Na$_{2}$DyBiSe$_{4}$ (space group P2/m) was studied in r²SCAN+rVV10, where its main component V$_{zz}$ of the EFG tensor at Bi equals 4.07 ×10²¹ V/m², its electric field gradient asymmetry η at the bismuth nucleus equals 0.19, its abs(C$_{Q}$) for Bi equals 41.6 MHz and its highest-frequency Bi NQR line equals 6.91 MHz.
Within DFT-r2SCAN, SrYZn$_{10}$ (space group Pmmm) is found to have an imaginary part of the dielectric constant due to interband transitions at 0.5 eV of 71, an imaginary part of the dielectric constant due to interband transitions at 0.75 eV of 29, an imaginary part of the dielectric constant due to interband transitions at 1 eV of 18, an imaginary part of the dielectric constant due to interband transitions at 1.25 eV of 16, an imaginary part of the dielectric constant due to interband transitions at 1.5 eV of 21 and an imaginary part of the dielectric constant due to interband transitions at 2 eV of 25.
Within DFT-r2SCAN, Ti$_{6}$RhAl$_{2}$ (space group P-62m) is found to have a ⟨q$_{Bader}$⟩(Ti) of 0.88 e, a ⟨q$_{Bader}$⟩(Rh) of -2.29 e and a ⟨q$_{Bader}$⟩(Al) of -1.50 e.
Within DFT-r2SCAN, Hf4CAs2N (space group P-3m1) is found to have a formation energy from the elements of -1.26 eV/atom.
Within DFT-r2SCAN, Ta$_{10}$W (space group C2/m) is found to have a Ta 5d orbital occupancy per atom of 4.0, an E$_{F}$-referenced center of mass of the occupied Ta 5d partial DOS of -1.78 eV, a W 5d orbital occupancy per atom of 5.0 and an E$_{F}$-referenced center of mass of the occupied W 5d partial DOS of -1.94 eV.
CaRh2Ga (space group P63/mmc) was studied in DFT-r2SCAN, where its main component V$_{zz}$ of the EFG tensor at Rh equals -8.57 ×10²¹ V/m² and its electric field gradient asymmetry η at the rhodium nucleus equals 0.07.
Within r²SCAN+U, ZnMn$_{3}$F$_{8}$ (space group C222) is found to have an average Bader volume of Zn of 8.9 Å3, an average Bader volume of Mn of 10.7 Å3 and an average Bader volume of F of 16.1 Å3.
CaAgIn3 (space group P21/m) was studied in DFT-r2SCAN, where its bare plasma frequency ω$_{pl}$ equals 4.71 eV, its rms Fermi velocity ⟨v_F²⟩^(1/2) equals 8.10 ×10⁵ m/s, its ρ·λ equals 19.0 ×10⁻¹⁶ Ω m², its minimum unscreened plasma frequency equals 3.15 eV, its largest principal plasma frequency equals 5.79 eV and its ρλ along the most favorable axis equals 13.2 ×10⁻¹⁶ Ω m².